Simulation summary

* Li3Sc3Ag3Al2Ga [Imm2]: r2SCAN-L energy of mixing from LiScAgAl and LiScAgGa in the F-43m structure -0.373 meV/atom
* Li3Sc3Ag3AlGa2 [Imm2]: WC (remark: doubtful: it includes the strain energy of another functional's geometry) energy of mixing from LiScAgAl and LiScAgGa in the F-43m structure 0.171 meV/atom